DFT results

Q: What does r²SCAN give for an O atom (bonded to 3 In; 2.77 Å from the defect) at an O vacancy holding one H (charge +1; as H on metal; the missing O was bonded to 3 In and 1 Zn; nearest metals In at 2.0 Å, In at 2.2 Å, Zn at 2.2 Å, In at 2.7 Å and In at 3.5 Å) in amorphous multicomponent oxide with In, Ga and Zn cations in a mole ratio of 5:1:3 (remark: not checked against measurements; a learned potential made the glass; without the cell's charged background, about 0.2 eV higher per unit of positive charge; with the core hole its sign may differ)?
A: The ΔEB(O 1s, initial state) with respect to the pristine-film O average is -0.13 eV and the initial-state O 1s core-level binding energy shift relative to the same atom in the defect-free structure is -0.09 eV.

Q: What does r2SCAN+rVV10 give for a C atom (in C8H14HfNO; bonded to H, 2 C and Hf; one of 5 alike) of the adsorbed product of the step O-Hf(C5H5)(NMe2)2* + MeOH → O-Hf(C5H5)(NMe2)(OMe)* + HNMe2 (earlier: HfCp(NMe2)3 binds at O-H and loses NMe2 as HNMe2) on (101) face of alpha-cristobalite SiO2 carrying 4.9 hydroxyls per square nanometre as single silanols (coverage 0.61 per nm²) (remark: the product may have lower forms)?
A: The length of the C–H bond is 1.08 Å, the C–C bond length is 1.42 Å, the length of the C–Hf bond is 2.49 Å and the height z (z = 0 at the top heavy atom of the adsorbate-free surface) is 2.4 Å.

Task: estimate the rev-vdW-DF2//PBE0-D3(BJ) result for the gas-phase reaction cyclo[C(CH(CH3)2)CH2CH2CH(CH3)CH2CH] → cyclo[C(CH(CH3)2)CH2CH2CH(CH3)CHCH] + H (remark: not checked against measurements).
Answer: reaction enthalpy at 298 K 337.9 kJ mol⁻¹

Task: estimate the PBEsol ΔSCF on r2SCAN+rVV10 geometries result for a Cl atom (bonded to 2 Zn of the surface) of reacted Cl2 (split into Cl (on Zn) and Cl (on O and Zn)) on bare amorphous InGaZnO4 (coverage 0.86 per nm²) (remark: its lab check passed, but had no case like this; one small patch, and a learned potential made the glass; other products may be lower).
Answer: Cl 2p3/2 binding energy (referenced to the vacuum level of the adsorbate-free surface, calibrated to one measured line) 205.00 eV